## Ca3BiO (space group Pm-3m)
r2SCAN+rVV10 results
volume per atom: 22 Å³/atom

## CsYO₂ (space group P6₃/mmc)
r2SCANh results
net spin moment: 0.0 μ_B/atom

## Cu₄Au₃Al₂(001) surface (space group P1̄)
r2SCAN results
electron work function: 4.9 eV

## Fe₁₃Co₂ (space group C2/m)
r2SCAN results
calculated density: 8.07 g/cm3
E_compound − E_competing phases: 7 meV/atom
cohesive energy of the solid: 4.74 eV/atom
total density of states (TDOS) at E_F: 0.67 per eV per atom

## Fe11O12 (space group P-1)
r2SCAN+U, with HSE06's ε∞ results
ε_s: 18

## Lu₃NiRhIn₄(123̄1) surface (space group P6̄), spin-restricted
r2SCAN+rVV10 results
surface energy per unit area: 1.5 J m-2

## orthorhombic Bi₂SiO₅ (space group Cmc2₁), temperature: 300
HSE06 results
lattice thermal conductivity along the c axis at 300 K (BTE, HSE06): 3.08 W/(m·K)

## KLiZnO2 (space group C2/m)
derived from AMSET without the carriers' screening of phonons (r2SCAN's bands fitted to HSE06's, with spin-orbit coupling), and from the phonons' Boltzmann equation (r2SCAN) results
n-type zT_max at 600 K with κ_lat extrapolated from 300 K: 0.0433

## PbHg₂O₄ (space group Pbam)
r2SCAN results
volume per atom: 15 Å³/atom

## CuAl₃P₂Se₂ (space group P4̄m2)
HSE06 with spin-orbit coupling where it matters, at 300 K results
n-type DOS effective mass m_d* at the HSE06 level: 0.97 m₀

## HfSiS (space group P4/nmm)
r2SCAN results
hyperbolic bandwidth: 0.36 eV
chroma C*: 2
lightness L*: 71
color coordinate a*: 0.00
CIE 1976 colour parameter b*: 2
minimum plasma energy over polarizations: 1.23 eV

## ZrNb₃N₄ (space group Pm3̄m)
r2SCAN results
net spin moment: 0.0 μ_B/atom

## CuZn₂GaS₄ (space group I4̄2m)
r2SCAN+rVV10 results
lattice contribution to the thermal conductivity at 300 K, maximized over direction (Boltzmann equation, r2SCAN functional): 18.31 W/(m·K)

## Ti₃Ni₄P₄ (space group Immm), spin-orbit: if heavy
r2SCAN results
line resistivity at 8 nm linewidth and 300 K (square cross-section, r2SCAN with any spin-orbit coupling correction): 58.0 uOhm cm

## SbSe₂ (space group C2/m)
rev-vdW-DF2 results
volume per atom: 27 Å³/atom

## Nd4AsTe3 (space group Cmmm), wavelength: 800, thickness: 10
PBEsol, from the optical spectrum results
intraband plasma frequency: 3.57 eV